Computed values

- Mn [Fm-3m, no. 225]: MEAM (force field) K_0 136 GPa [expt.: Mn (I-43m): bulk modulus 119 GPa (298 K)]
- (10-10) hcp Cd surface, 12.7 Å thick film: WC (remark: doubtful: it includes the strain energy of another functional's geometry) E_surf 0.50 J/m2 [expt.: Cd (phase not stated): mean surface energy 0.675 J/m² (563 to 573 K)]
- (001) CoNiGeSi surface [P2_1/m, no. 11], 11.7 Å thick film: PBEsol DOS near E_F (about ±0.2 eV) 0.482 states/eV per atom
- HfSn2GeO8 [Imm2, no. 44], neutral O vacancy (site 2 of 4), 36-site supercell, all Δμ = 0 relative to the elemental phases: PBE formation energy E_f 4.03 eV
- (101) SrCu2As2 surface [I4/mmm, no. 139], 11.6 Å thick film: PBEsol E_surf 0.77 J/m2
- (111) CdH2 surface [Fm-3m, no. 225], 11.7 Å thick film: r2SCAN+D3(BJ)-ATM (remark: doubtful: the cells may differ in a second way, such as a distortion that only some of them made, so their differences needn't come from the stated change) E_vac − E_F 3.81 eV
- (010) TaTiO4 surface [Cmmm, no. 65], 10.2 Å thick film: LDA (remark: doubtful: it includes the strain energy of another functional's geometry) E_surf 0.86 J/m2
- (110) LiZnN surface [F-43m, no. 216], 5.2 Å thick film: PBEsol VBM depth below vacuum 4.06 eV
- high-temperature tetragonal NbPO5, substitutional Zr on the Nb site, 1 out of 4: PBEsol lattice constant a 6.500 Å, lattice parameter c 4.064 Å, mean dopant-site bond length (CN = 5) 2.036 Å, change in average atomic volume 1.837 %
- Ta3Nb3CN2 [P3, no. 143]: PET-MAD-S 1.6 (machine-learned potential) V/N 13.6 A^3/atom
- HfZrSe2Te2 [P3m1, no. 156], substitutional As on the Se site (next to 3 Hf), 1 out of 8: r2SCAN+D3(BJ) lattice constant a 3.861 Å, lattice parameter c 12.95 Å, mean dopant-site bond length (CN = 3) 2.615 Å, change in average atomic volume -1.099 %
- hexagonal-diamond Ge [P63/mmc], (0001) surface, 13.2 Å film, hydrogen-capped: rSCAN excess energy per unit surface area vs. the bulk and free H2 molecules 0.269 J/m2
- Ti4Nb3Al9 [P4/mmm, no. 123]: LDA DOS near E_F (about ±0.4 eV) 0.656 states/eV per atom
- TiHfCN [P4/mmm], (110) surface, 8.9 Å film: PBEsol E_vac − E_F 3.27 eV
- Hf2SnSiO8 [I-4m2, no. 119]: LAK V/N 12.0 A^3/atom
- Sn4Ge3C [P-43m]: r2SCAN DOS near E_F (about ±0.4 eV) 0.131 states/eV per atom
- SnGe [Pmna, no. 53]: r2SCAN lattice constant a 4.316 Å, lattice constant b 8.720 Å, lattice parameter c 6.099 Å, ρ 5.537 g/cm^3, average nearest-neighbor distance ⟨d_NN⟩ 2.569 Å, minimum interatomic distance excluding H atoms 2.485 Å
- (101) L10 PdPt surface, 6.7 Å thick film: PBE (remark: doubtful: it includes the strain energy of another functional's geometry) E_surf 1.38 J/m2
- TiMo2RuN2 [Imm2, no. 44], substitutional W on the Mo site (site 2 of 2), doped with 10% tungsten: PBEsol DOS near E_F (about ±0.4 eV) 0.562 states/eV per atom
- Ta3Nb5N8 [Pm, no. 6], substitutional vanadium on the Nb site (site 1 of 5), 1 out of 10: PET-OMat-S (machine-learned potential) substitution energy E_sub 0.15 eV
- (11-20) PbCdSSe surface [R3m, no. 160], 6.0 Å thick film: PBE (remark: doubtful: it includes the strain energy of another functional's geometry) E_surf 0.18 J/m2
- ScTaGa2Si2 [C2, no. 5]: PET-OMAD-S (machine-learned potential) V/N 15.9 A^3/atom
- (110) B1 PbS surface, 6.3 Å thick film: r2SCAN E_vac − E_F 4.28 eV [expt.: PbS (Fm-3m): work function 4.8 eV]
- InBiSb6Te12 [Pm]: PET-OMat-S+D3(BJ) (machine-learned potential) (remark: doubtful) energy of mixing ΔE_mix (reference states: BiSb3Te6 and InSb3Te6, both in space group R3m) 2.597 meV atom⁻¹
- In2GaP2As [Imm2, no. 44]: PBE lattice constant a 4.164 Å, lattice constant b 12.44 Å, lattice parameter c 5.895 Å, ρ 4.743 g/cm^3, average nearest-neighbor distance ⟨d_NN⟩ 2.471 Å, min. internuclear distance 2.389 Å
- (001) V2B3 surface [Cmcm, no. 63], 10.4 Å thick film: PBE E_surf 3.65 J/m2
- YLuAsBi [R3m, no. 160]: PET-OMAD-S (machine-learned potential) lowest Γ-point phonon frequency excluding acoustic modes (imaginary reported as negative) 84.98 cm⁻¹
- Li2Sr2CTe [Pmn2_1, no. 31], neutral Te interstitial, 24-site supercell, all Δμ = 0 relative to the elemental phases: r2SCAN (remark: doubtful: it includes the strain energy of another functional's geometry) formation energy E_f -0.64 eV
- Sc3In2N5 [C2/m, no. 12]: r2SCAN computed VBM–CBM gap 1.83 eV
- HfZrSi2O8 [I-4m2], neutral Si vacancy (site 1 of 2), 36-atom cell: PBE+rVV10L net spin magnetic moment per cell 3.998 μB, largest local spin magnetic moment μ_spin 0.710 μB
- Hf2InC MAX phase, substitutional B on the C site, doped with 25% boron: LDA DOS near E_F (about ±0.4 eV) 0.357 states/eV per atom
- WMoGe2Si2, (100)-cut slab, ~8 Å thick, indexed on the ordered crystal's axes, outermost Ge replaced by Sn: PBE E_vac − E_F 4.42 eV